Pt(MeCp)Me3 adsorbed on Ru(0001), with a quarter layer of O in hcp hollows (2×2), coverage 0.99 per nm², intact
functional: r²SCAN+rVV10
remark: partly dissociated, with a bond stretched by over 18%
shortest bond length between an Pt atom of the adsorbate and an Ru atom of the surface: 2.58 Å
largest change in platinum-carbon bond length on adsorption: 1.774 Å
maximum adsorption-induced C–C bond length change: 0.076 Å
largest change in carbon-hydrogen bond length on adsorption: 0.053 Å

wurtzite GaN with Mg on 16.7% of the cation sites and Ti on 16.7% of the cation sites, (0001) film at 0% biaxial strain, one quasi-random Ga32Mg8Ti8N48 cell, lowest unconstrained path found for polarization reversal in 48 formula units
functional: PBEsol
remark: not checked against measurements
ferroelectric switching energy barrier: 88.5 meV per formula unit

bare Ag(111), ordered monolayer of the phosphonic acid C11H25O3P (R-PO(OH)2 → RPO3H* + ½ H2, R = undecyl), 3.97 molecules per nm², 2 per cell
functional: rev-vdW-DF2
remark: this kind of calculation missed its lab check; such tilts were far too large
tail tilt ⟨θ⟩ from the surface normal: 44 deg

MoSi2(110)/w-Al0.86Sc0.14N(0001)/MoSi2(110) heterostructure under short-circuit boundary conditions, 8 cation planes thick, ordered alloy with zigzag chains of the rarer cation, tetragonal MoSi2 strained to fit the film, abrupt single-domain model, planes counted from the interface that the polarization points away from
functional: r²SCAN+rVV10
remark: not checked against measurements; the electrode is strained by up to 7.5%; an electrode reconstructed
cation–anion polar displacement along the film normal in cation plane 1: 0.53 Å
cation–anion polar displacement along the film normal in cation plane 2: 0.56 Å
cation–anion polar displacement along the film normal in cation plane 3: 0.57 Å
cation–anion polar displacement along the film normal in cation plane 4: 0.57 Å
cation–anion polar displacement along the film normal in cation plane 5: 0.56 Å
cation–anion polar displacement along the film normal in cation plane 6: 0.56 Å

phosphorus-doped oxide (PSG) with 1 P per 8 Si (Si32P4O74 cell), reaction Si-O + H2S → Si-SH + H-O of one molecule with one Si-O bond, at one 1.63 Å bond picked for a low transition state, with the attacked Si bonded to 4 O, and the leaving O to 2 Si at an angle of 127° to the bond
functional: r²SCAN on r²SCAN+rVV10 geometries
remark: not checked against measurements; the glass is a bond-switching model
energy of the unreacted molecule adjacent to the bond vs. the isolated molecule and guest-free glass: -0.02 eV

ceria (CeO2) [Fm-3m], interstitial Ag
functional: r²SCAN with HSE06 band edges
remark: a further charge may be stable; a lower state may be missing
highest thermodynamically stable charge state: 3 e
minimum stable charge state: 1 e

H_i in a-In-Ga-O (In:Ga = 1:1), 180-atom sample no. 5
functional: HSE06 + transition-state theory with r²SCAN prefactors
remark: a learned potential made the glass; the activation energy is too high, to judge by measurements
log₁₀ Dq (cm² s⁻¹), q = +1, at 100 °C: -17.9
log₁₀ Dq (cm² s⁻¹), q = +1, at 200 °C: -14.3
log₁₀ Dq (cm² s⁻¹), q = +1, at 300 °C: -11.9
log₁₀ Dq (cm² s⁻¹), q = +1, at 400 °C: -10.2

amorphous indium gallium zinc oxide with an atomic ratio of In:Ga:Zn = 2:3:1, O atom (bonded to 3 In and 1 Ga; 3.80 Å from the defect) at interstitial H (charge -1; as H on metal; nearest metals In at 1.8 Å, Ga at 1.9 Å, In at 2.5 Å, Zn at 2.6 Å and In at 3.2 Å)
functional: r2SCAN
remark: such values missed their lab check; a learned potential made the glass; usually not the lowest form at this charge
nuclear quadrupole coupling constant C_Q of ¹⁷O: 2.60 MHz
quadrupolar asymmetry: 0.89

decomposition of adsorbed Ir(acac)3 to adsorbed Ir(acac)2 and adsorbed acetylacetonate on the iridium (211) surface precovered with 4.4 aluminum atoms per square nanometer, 1.82 nm² cell, acac: acetylacetonate
functional: rev-vdW-DF2
remark: this method missed its lab check on clean surfaces' barriers; DFT didn't follow the whole path
energy barrier for the surface reaction from the adsorbed initial state: 1.01 eV
transition-state energy relative to the gas-phase reactant: -1.96 eV

amorphous indium gallium zinc oxide with an atomic ratio of In:Ga:Zn = 3:1:1, O atom (bonded to 2 In and 1 Ga at 1.85 to 2.13 Å), defect-free, quenched sample 5
functional: LAK on r²SCAN geometries
remark: such values missed their lab check; a learned potential made the glass; the sign means little, as η is near 1
nuclear quadrupole coupling constant C_Q of ¹⁷O: -3.36 MHz

5-atom manganese cluster adsorbed on the α-cristobalite SiO2(101) surface bearing 2.4 trimethylsiloxy and 2.4 OH groups per nm², lowest heaped or upright form
functional: r²SCAN+rVV10
remark: may include a change of the surface itself; an atom lies within the surface
min. d(Mn–Mn), intracluster: 2.50 Å
nearest-neighbour distance to surface O: 2.15 Å
cluster charge by Bader (QTAIM) partitioning: 0.29 e
Σm_Hirshfeld over the cluster atoms (spin only): 13.0 μB
cluster–substrate binding energy excluding the relaxation of the detached cluster (positive = bound): 1.13 eV

wurtzite ZnO, vacancy–silver defect pair (VO–AgZn), charge +2, spin 1/2, about Cs symmetry, nucleus: Ag with 3 O at 2.04 to 2.13 Å, part of the defect and with the most spin
functional: HSE06
atomic spin population (Voronoi partitioning): 0.401 electrons
site-projected net spin of s character (PAW sphere): -0.004 electrons
PAW-sphere p spin population of the atom: 0.005 electrons
atomic d spin population ρd (PAW sphere): 0.392 electrons